DFT results

KMn$_{4}$(PO$_{4}$)$_{3}$ in Pnma was studied in r2SCAN+U, where its 2p orbital population per O atom (occupied states) equals 5.1 and its centre of gravity of the occupied O 2p states with respect to the top of the valence band equals -4.31 eV.
YFeCoSi$_{2}$ (yttrium iron cobalt silicide) in I-4m2 was studied in r2SCAN, where its average volume of yttrium atoms by Bader partitioning equals 14.2 Å³, its average volume of iron atoms by Bader partitioning equals 13.8 Å³, its average volume of cobalt atoms by Bader partitioning equals 14.1 Å³ and its average volume of silicon atoms by Bader partitioning equals 15.7 Å³.
Within r2SCAN+rVV10, Rb$_{2}$LiScBr$_{6}$ (rubidium lithium scandium bromide) in Fm-3m is found to have a NN Sc–Br separation of 2.63 Å, a NN Li–Br separation of 2.68 Å and a NN Rb–Br separation of 3.75 Å.
BaMgSi (barium magnesium silicide) in P4/nmm was studied in r2SCAN, where its Drude plasma energy ħΩ_p equals 1.20 eV, its root-mean-square Fermi velocity equals 4.30 ×10⁵ m/s, its ρλ equals 155 ×10⁻¹⁶ Ω m², its minimum plasma frequency equals 0.78 eV, its max. plasma freq. equals 1.36 eV and its figure of merit ρλ along the optimal transport axis equals 127 ×10⁻¹⁶ Ω m².
Within r2SCAN+rVV10, KPd$_{2}$Se$_{3}$ (potassium palladium selenide) in R-3m is found to have an effective hole mass parallel to the ab plane of 1.8 mₑ and a hole effective mass along [001] of 1.7 mₑ.
Li$_{8}$BaAg$_{4}$ intermetallic in I4/mmm was studied in r2SCAN, where its free-carrier plasma energy without interband screening equals 4.18 eV, its lowest unscreened intraband plasma energy over electric-field directions equals 3.92 eV, its lowest-energy plasmon equals 7.45 eV, its localized surface plasmon resonance quality factor −ε$_{1}$/ε$_{2}$ at 633 nm equals 2.6, its solar-weighted absorptance of an optically thick sample equals 19 % and its luminous transmittance of a 10 nm thick film equals 53 %.
TiTa$_{3}$C$_{4}$ (titanium tantalum carbide) in Pm-3m was studied in r2SCAN, where its Ti 3d projected DOS at the Fermi level (states/eV per Ti atom) equals 0.53, its Ta 5d projected DOS at the Fermi level (states/eV per Ta atom) equals 0.38 and its C 2p projected DOS at the Fermi level (states/eV per C atom) equals 0.13.
Within r2SCAN, YIn$_{2}$Sn$_{2}$ intermetallic in Cmcm is found to have a V$_{zz}$ at the Y nucleus of 3.59 ×10²¹ V/m² and a quadrupole asymmetry parameter for yttrium of 0.06.
Sn$_{3}$Bi intermetallic in Fm-3m was studied in r2SCAN+rVV10, where its Sn 5s projected DOS at the Fermi level (states/eV per Sn atom) equals 0.056, its Sn 5p projected DOS at the Fermi level (states/eV per Sn atom) equals 0.46, its Bi 6s projected DOS at the Fermi level (states/eV per Bi atom) equals 0.024 and its Bi 6p projected DOS at the Fermi level (states/eV per Bi atom) equals 0.48.
Within r2SCAN, Co$_{3}$Pd$_{3}$Pt$_{2}$ intermetallic in Cmmm is found to have a V/N of 13.8 Å^3/atom.
Within r2SCAN, Ir2Pt in I4/mmm is found to have a 5d orbital population per Ir atom (occupied states) of 7.8, an Ir 5d-band center vs. E$_{F}$ (occupied states) of -3.95 eV, a 5d orbital population per Pt atom (occupied states) of 8.9 and a Pt 5d-band center vs. E$_{F}$ (occupied states) of -4.06 eV.
Within r2SCAN, Fe$_{2}$Pd$_{3}$Pt$_{2}$ intermetallic in C2/m is found to have a shear modulus of 68.9 GPa, a Young's modulus E of 185 GPa, a transverse contraction ratio of 0.34, a mass density of 13.4 g/cm³, a bulk modulus −V(∂P/∂V) of 196 GPa and a universal elastic anisotropy index of 1.0.